DFT results

NbVC (P3m1)
functional: GGA-PBEsol
density of states within about 0.2 eV of the Fermi energy: 0.593 states/eV per atom
avg. Fermi velocity vF: 2.362 10⁵ m/s
second-order elastic constant C11: 428.6 GPa
second-order elastic constant C12: 145.6 GPa
second-order elastic constant C13: 124.8 GPa
second-order elastic constant C33: 420.3 GPa

CaCuS2 (P4/mmm)
functional: LDA
remark: doubtful
density of states within about 0.2 eV of the Fermi energy: 0.317 states/eV per atom

NaZnSb (P4/nmm), -2% biaxial strain in the (001) plane
functional: PW91
remark: doubtful
density of states within about 0.2 eV of the Fermi energy: 0.080 states/eV per atom

alpha-Sn (Fd-3m), uniaxial [111] strain of -1%
functional: PW91+SOC
density of states within about 0.2 eV of the Fermi energy: 0.068 states/eV per atom

NbMoAlC (P-6m2)
functional: GGA-PBEsol
density of states within about 0.2 eV of the Fermi energy: 0.419 states/eV per atom
Voigt–Reuss–Hill shear modulus: 127.0 GPa
E_VRH: 312.8 GPa
second-order elastic constant C11: 347.9 GPa
second-order elastic constant C12: 84.41 GPa
second-order elastic constant C13: 140.4 GPa

NbVN2 (P-6m2)
functional: LDA
density of states within about 0.2 eV of the Fermi energy: 0.171 states/eV per atom
avg. Fermi velocity vF: 2.526 10⁵ m/s

rhombohedral Sb (R-3m), at 1 GPa
functional: GGA-PBE
remark: doubtful
density of states within about 0.2 eV of the Fermi energy: 0.070 states/eV per atom

HfTaNbC3 (I4mm)
functional: GGA-PBE
density of states within about 0.2 eV of the Fermi energy: 0.322 states/eV per atom

alpha-Ta2C (P-3m1)
functional: LDA
density of states within about 0.2 eV of the Fermi energy: 0.242 states/eV per atom
avg. Fermi velocity vF: 4.016 10⁵ m/s

TiS (P-6m2)
functional: GFN1-xTB (tight binding)
density of states within about 0.2 eV of the Fermi energy: 2.061 states/eV per atom
avg. Fermi velocity vF: 0.609 10⁵ m/s

L12 NbRh3
functional: WC
density of states within about 0.2 eV of the Fermi energy: 0.549 states/eV per atom
avg. Fermi velocity vF: 5.337 10⁵ m/s

MoZr2C2N (P3m1)
functional: GGA-PBE
density of states within about 0.2 eV of the Fermi energy: 0.370 states/eV per atom